rhombohedral InGaZnO4(11-20) with an orthorhombic Mg2SiO4(010) overlayer
functional: r2SCAN+rVV10
work of separation: 1.41 J/m²
shortest distance across: 1.87 Å
interface dipole: -0.20 eV

Zn(0001) on ZnAl2O4(001) (spinel structure)
functional: r2SCAN+rVV10 with HSE06 band edges
electron barrier: 2.50 eV

rhombohedral Bi2Te3(0001) with a trigonal CaI2(0001) overlayer
functional: r2SCAN+rVV10
work of separation: 0.21 J/m²
shortest distance across: 4.20 Å
interface dipole: -0.12 eV

Cu(111)/Co-ended FeSi-type CoSi(111)
functional: r2SCAN+rVV10
work of separation: 3.01 J/m²
work of adhesion (at most twice the metal's surface energy): 3.01 J/m²
contact angle: 52 degrees
spacing: 1.61 Å

hexagonal BN(0001) with an orthorhombic Ba5Sb4(100) overlayer
functional: r2SCAN+rVV10
work of separation: 0.24 J/m²
shortest distance across: 3.56 Å
interface dipole: 0.58 eV

cubic CsCl(110) with a hexagonal Ni3N(0001) overlayer
functional: r2SCAN+rVV10
shortest distance across: 2.38 Å
interface dipole: 3.06 eV

R-3m Bi(01-12) on Pnma Ir2Si(010)
functional: r2SCAN+rVV10
work of separation: 1.99 J/m²
shortest distance across: 2.71 Å
contact potential: -1.44 eV

Mo(110) on B-ended TiB2(0001) (aluminium diboride structure)
functional: r2SCAN+rVV10
work of separation: 6.43 J/m²
work of adhesion (at most twice the metal's surface energy): 6.43 J/m²
contact angle: 25 degrees
spacing: 1.69 Å

VNi2Ga on 6H-SiC(000-1)
functional: r2SCAN with HSE06 band edges
remark: this method failed its lab check
electron barrier: 1.25 eV
hole barrier: 1.66 eV

P63/mmc Ho(10-10) on I4mm Pb2ZrTiO6(110) [perovskite (100)]
functional: r2SCAN+rVV10
remark: this method failed a lab check: work of separation
work of separation: 3.13 J/m²

BiHf on an a-SiO2 substrate
functional: r2SCAN with HSE06 band edges
remark: a learned potential made the glass; doubtful
hole barrier: 5.073 eV

VNi3/AlGaN2(0001) interface
functional: r²SCAN
interface energy: 2.22 J/m²

Fm-3m Ag(110) on F-43m AlAs(110)
functional: r2SCAN+rVV10
shortest distance across: 2.56 Å
interface dipole: -0.51 eV

Ni2Ge on Si(110)
functional: r²SCAN
interface energy: 0.10 J/m²

orthorhombic MgSiN2(010) with a tetragonal BaMoO4(101) overlayer
functional: r2SCAN+rVV10
work of separation: 0.83 J/m²
shortest distance across: 1.78 Å
interface dipole: -2.67 eV

I4/mmm TiGa3(112) on I-42m NiSi3P4(100)
functional: r2SCAN+rVV10
shortest distance across: 2.37 Å
interface dipole: -1.08 eV